DFT results

Task: estimate the ωB97M-V/SMD//B3LYP-D4 result for the aqueous reaction of the OH⁻ ion with B(OH)₂-OSi(OH)₃ (a model cluster for borosilicate glass) that breaks the B–O bond (6 further explicit waters, etchant at 1 mol/L, associative path) (remark: this method missed its lab check).
Answer: ΔEel(separated reactants → product complex) -98.3 kJ/mol

Q: What does ωB97M-V/SMD//B3LYP-D4 give for the breaking of the Si-Ge bond in a cluster model of SiGe, SiH₂(GeH₃)-GeH₃, on reaction with F⁻ in the aqueous phase (6 further explicit waters, etchant at 1 mol/L, associative path) (remark: this method missed its lab check)?
A: The ΔEel(separated reactants → product complex) is -72.4 kJ/mol.

Task: estimate the ωB97M-V/SMD//B3LYP-D4 result for the aqueous reaction of the HF₂⁻ ion with B(OH)₂-OSi(OH)₃ (a model cluster for borosilicate glass) that breaks the B–O bond (6 further explicit waters, etchant at 1 mol/L, associative path) (remark: this method missed its lab check).
Answer: ΔEel(separated reactants → product complex) -48.6 kJ/mol

Q: What does ωB97M-V/SMD//B3LYP-D4 give for the aqueous cleavage of the Si-Si bond of SiH2(SiH3)-SiH3 (a cluster model of silicon) by F⁻ (6 further explicit waters, etchant at 1 mol/L, associative path) (remark: this method missed its lab check)?
A: The ΔEel(separated reactants → product complex) is -83.7 kJ/mol.

Task: estimate the ωB97M-V/SMD//B3LYP-D4 result for Si–N bond cleavage in SiF₃-N(CH₃)₂ (a cluster model of SiCN) by HF together with H₃O⁺ in aqueous solution (3 further explicit waters, etchant at 1 mol/L, its parts already together, associative path) (remark: this method missed its lab check).
Answer: ΔEel(separated reactants → product complex) -203.5 kJ/mol

Task: estimate the ωB97M-V/SMD//B3LYP-D4 result for the breaking of the Si-O bond in a cluster model of SiO₂, Si(OSiH₃)F₂-OSiH₃, on reaction with H₃PO₄ in the aqueous phase (6 further explicit waters, etchant at 1 mol/L, associative path) (remark: this method missed its lab check).
Answer: ΔEel(separated reactants → product complex) -30.4 kJ/mol

Q: What does ωB97M-V/SMD//B3LYP-D4 give for the breaking of the Si-Ge bond in a cluster model of SiGe, Si(OH)₃-Ge(GeH₃)₃, on reaction with F⁻ in the aqueous phase (3 further explicit waters, etchant at 1 mol/L, associative path) (remark: this method missed its lab check)?
A: The ΔEel(separated reactants → product complex) is -130.3 kJ/mol.

Task: estimate the ωB97M-V/SMD//B3LYP-D4 result for the aqueous cleavage of the Sn-O bond of Sn(CH3)2(OH)-OSn(OH)2CH3 (a cluster model of a tin-oxo resist) by HF2⁻ (3 further explicit waters, etchant at 1 mol/L, a path on which the metal first binds the new group) (remark: this method missed its lab check; includes the metal's uptake of water; the metal may hold too few waters; forms with a further bridge, which can be much lower, were left out).
Answer: ΔEel(separated reactants → product complex) -103.8 kJ/mol

Task: estimate the ωB97M-V/SMD//B3LYP-D4 result for Hf–N bond cleavage in HfF₃-NHHf(OH)₃ (a cluster model of an oxidized hafnium nitride surface) by HF₂⁻ in aqueous solution (3 further explicit waters, etchant at 1 mol/L, a path on which the metal first binds the new group) (remark: this method missed its lab check; includes the metal's uptake of water; the metal may hold too few waters; forms with a further bridge, which can be much lower, were left out).
Answer: ΔEel(separated reactants → product complex) -423.7 kJ/mol

Q: What does ωB97M-V/SMD//B3LYP-D4 give for the aqueous cleavage of the Si-N bond of Si(NH2)2(OH)-NHSiH3 (a cluster model of silicon nitride) by HF (1 further explicit water, etchant at 1 mol/L, associative path) (remark: this method missed its lab check)?
A: The ΔEel(separated reactants → product complex) is -141.1 kJ/mol.

Q: What does ωB97M-V/SMD//B3LYP-D4 give for the aqueous cleavage of the Si-O bond of SiF-O at a bridgehead of the cage Si(OSiH2O)3SiH (a cluster model of SiO2) by HF with H3O⁺ (3 further explicit waters, etchant at 1 mol/L, its parts already together, associative path) (remark: this method missed its lab check)?
A: The ΔEel(separated reactants → product complex) is -55.8 kJ/mol.